Computed values

the reaction Rh(MeCp)(chd)* + O* → Rh(cyclo[C(CH2)CHCHCHCH])(chd)* + OH* on Rh(211) precovered with 7.9 O per nm² (1.78 nm² cell, chd: 1,3-cyclohexadiene) was studied in RPBE//rev-vdW-DF2 (remark: the layer rearranges into a higher form than its reference, and a lower one may exist; it binds differently on the clean surface; the clean surface's cell may differ in width), where its coverage-induced shift of the transition-state energy from its clean-surface value, both relative to the gas phase equals 2.77 eV.
Within r2SCAN on HSE06 geometries, a W substitutional on Hf paired with an O monovacancy in baddeleyite-type hafnium oxide (charge -2, spin 1, on the O site with 3 Hf at a mean 2.08 Å, about C1 symmetry, nucleus: O with 3 Hf at 2.08 to 2.22 Å and 1 W at 2.18 Å, 2.18 Å from the atom with the most spin) (remark: the ground state is unsure) is found to have a quadrupolar coupling constant χ of oxygen-17 of -1.91 MHz and a local spin population from Voronoi analysis of 0.073 electrons.
the Al(CH$_2$)(CH$_3$)Cl + NH$_3$ abstraction channel of the gas-phase Al(CH$_3$)$_2$Cl + NH$_2$ reaction was studied in PW6B95-D3(BJ)//ωB97X-D3(BJ), where its Δ$_r$H(298 K) equals -32.0 kJ mol⁻¹.
Within r²SCAN, an In atom (bonded to 5 O at 2.06 to 2.22 Å) in amorphous indium gallium oxide with an atomic In:Ga ratio of 2:1 (defect-free, quenched sample 6) (remark: such values missed their lab check, which had only other elements; a learned potential made the glass; the sign means little, as η is near 1) is found to have a ¹¹⁵In NMR quadrupolar coupling parameter C_Q of -179 MHz and an asymmetry η$_Q$ of the quadrupole coupling tensor of 0.93.
Within HISS, substitutional Mg paired with H at an interstitial site in diamond (carbon) (net spin 2 μB at charge +1 and 1 μB at charge 0) (remark: this method missed its lab check) is found to have an ε(+1/0) − E$_v$ of 1.41 eV and a donor ionization energy (+1/0) of 4.61 eV.
A surface O atom (bonded to H and 2 La, and to Ti of the adsorbate; level with the adsorbate-free surface's top heavy atom; one of 2 alike) beside the adsorbed product of the step O-H* + TiCl4 → O-TiCl3* + HCl on hydroxylated h-La$_2$O$_3$(0001) with 10.0 OH nm⁻² (coverage 0.83 per nm²) was studied in PBEsol ΔSCF on r2SCAN+rVV10 geometries (remark: its lab check passed, but had no case like this; one of several forms of this termination; the surface is metastable, as it has a lower form; the substrate's O line converged slowly; the product may have lower forms; a little less sure, as it converged slowly), where its O 1s core-level shift with respect to the substrate line equals 2.37 eV.
Within PBE0-D3(BJ)//ωB97X-D3(BJ), the gas-phase protolysis Pt(CH3)CpI2 + HI → PtCpI3 + CH4 (remark: the same calculation in ωB97M-V missed its lab check on activation energies) is found to have an activation enthalpy at 298 K relative to the separated reactants on the singlet surface of 121.9 kJ mol⁻¹.
Within LAK with a full core hole on r2SCAN geometries, an O atom (neighbours Ga at 1.88 Å (which has 4 O), Zn at 1.99 Å (4 O), Zn at 2.08 Å (5 O), Zn at 2.20 Å (4 O); 2.79 Å from the defect) at an O vacancy (charge 0; the missing O was bonded to 2 In and 2 Zn; nearest metals Zn at 1.4 Å, In at 1.8 Å, Zn at 2.3 Å, In at 3.1 Å and Zn at 3.2 Å) in amorphous In-Ga-Zn oxide (In:Ga:Zn = 1:3:2) (remark: such values missed their lab check; a learned potential made the glass) is found to have a chemical shift of the O K absorption edge onset vs. the same atom with the defect absent of 0.19 eV and a centre-of-gravity shift of the O K-edge absorption spectrum with respect to the same atom in the defect-free cell of 0.08 eV.